Computed values

Crystal & Symmetry & Method & net magnetic moment μ [μB/atom] \\
\hline
monoclinic Na$_{3}$NpS$_{4}$ & P2/c & DFT (r2SCAN) & 0.00 \\
BaSr2Cu3O6 & P4/mmm & r2SCAN+U & 0.03 \\
triclinic Li$_{5}$Mn$_{2}$Fe$_{3}$O$_{10}$ & P-1 & r2SCAN+U & 0.00 \\
La3Co & Pnma & DFT (r2SCAN) & 0.11 \\
orthorhombic Cr$_{5}$Mn & Cmmm & DFT (r2SCAN) & 0.15 \\
trigonal CeCuPH & P-3m1 & DFT (r2SCAN) & 0.00 \\
monoclinic Hf$_{4}$V$_{2}$Al$_{3}$C$_{3}$ & C2/c & DFT (r2SCAN) & 0.00 \\
Ta2VMn & P4/mmm & DFT (r2SCAN) & 0.00 \\